First-principles data

Within r²SCAN, SrCoRuSi2 (I-4m2) is found to have an average Sr Bader charge of 1.38 e, an average Co Bader charge of -0.40 e, an average Ru Bader charge of -1.31 e and an average Si Bader charge of 0.16 e. Within r²SCAN, La2RhGa2 (C2/m) is found to have an average La Bader charge of 1.23 e, an average Rh Bader charge of -1.14 e and an average Ga Bader charge of -0.66 e. Sr4Mg3Al5 (P63/mmc) was studied in r²SCAN, where its average Sr Bader charge equals 1.21 e, its average Mg Bader charge equals -0.20 e and its average Al Bader charge equals -0.85 e. C28H28P6 (P-1) was studied in r²SCAN+rVV10, where its average C Bader charge equals -0.19 e, its average H Bader charge equals 0.05 e and its average P Bader charge equals 0.67 e. Within r²SCAN, La5Sn3O (I4/mcm) is found to have an average La Bader charge of 1.40 e, an average Sn Bader charge of -1.87 e and an average O Bader charge of -1.40 e. Cu2Zn3 (P-3m1) was studied in r²SCAN, where its average Cu Bader charge equals -0.29 e and its average Zn Bader charge equals 0.19 e. Within r²SCAN+rVV10, Au2InSnBi (C2/m) is found to have an average Au Bader charge of -0.81 e, an average In Bader charge of 0.66 e, an average Sn Bader charge of 0.63 e and an average Bi Bader charge of 0.34 e. Within r²SCAN, BiSc8S4 (I4/m) is found to have an average Bi Bader charge of -1.92 e, an average Sc Bader charge of 1.17 e and an average S Bader charge of -1.87 e. Within r²SCAN, Y4Pd2O (P2_1/m) is found to have an average Y Bader charge of 1.56 e, an average Pd Bader charge of -2.37 e and an average O Bader charge of -1.49 e. BaRu2Sn2B (P4/mmm) was studied in r²SCAN, where its average Ba Bader charge equals 1.20 e, its average Ru Bader charge equals -0.45 e, its average Sn Bader charge equals -0.02 e and its average B Bader charge equals -0.25 e. Within r²SCAN+U, Ba4SrMn2O9 (P321) is found to have an average Ba Bader charge of 1.56 e, an average Sr Bader charge of 1.52 e, an average Mn Bader charge of 1.92 e and an average O Bader charge of -1.29 e. Within r²SCAN, YPd4Al8 (I4/mmm) is found to have an average Y Bader charge of 1.62 e, an average Pd Bader charge of -2.44 e and an average Al Bader charge of 1.02 e. Rb2H2Se (C2/c) was studied in r²SCAN+rVV10, where its average Rb Bader charge equals 0.77 e, its average H Bader charge equals -0.03 e and its average Se Bader charge equals -1.49 e. Ho3WB7 (Cmcm) was studied in r²SCAN, where its average Ho Bader charge equals 1.55 e, its average W Bader charge equals 0.87 e and its average B Bader charge equals -0.79 e. Ti6NbZn (P4/mmm) was studied in r²SCAN, where its average Ti Bader charge equals 0.50 e, its average Nb Bader charge equals -1.58 e and its average Zn Bader charge equals -1.40 e. Within r²SCAN, La2Rh3GaSi4 (P-4m2) is found to have an average La Bader charge of 1.55 e, an average Rh Bader charge of -1.23 e, an average Ga Bader charge of 0.06 e and an average Si Bader charge of 0.13 e.